Computed values

1. Si vacancy near the SiO<sub>2</sub>/Si(111) interface, 4.9 Å into Si from interface 1, 4-fold Si-coordinated site: HSE (remark: one site in one model; one charge is only metastable; a nearby site is lower; a lower state of another sort isn't counted; the defect moves or rebonds away from this site; this method missed its lab check) (-1/-2) charge transition level above the Si VBM 1.16 eV, E<sub>c</sub> − E(-1/-2), Si -0.03 eV, E(-1/-2) − E<sub>V</sub>, with E<sub>V</sub> of amorphous SiO<sub>2</sub> 4.66 eV, trap depth below the conduction band of amorphous SiO<sub>2</sub>, -1/-2 transition 2.81 eV
2. interstitial O near the interface of HfSiO4 on Si(001), 0.8 Å into the Si from interface 2, the lower (001) face of Si against HfSiO4, bonded to 2 Si at charge 0, bonded to 1 Hf + 1 Si at charge -2: HISS (remark: one site in one model; one charge is only metastable; its depth differs with its charge; the same calculation in HSE06 missed its lab check) (0/-1) charge transition level above the Si VBM 2.85 eV